First-principles data

orthorhombic AlRh<sub>4</sub>Mn<sub>3</sub> in No. 47 / r2SCAN with spin–orbit coupling / magnetic anisotropy constant 0.22 MJ/m³ / magnetic anisotropy energy 0.050 meV per magnetic atom
orthorhombic Rh<sub>3</sub>FeV<sub>2</sub> in No. 65 / r2SCAN with spin–orbit coupling / magnetic anisotropy constant 0.57 MJ/m³ / magnetic anisotropy energy 0.094 meV per magnetic atom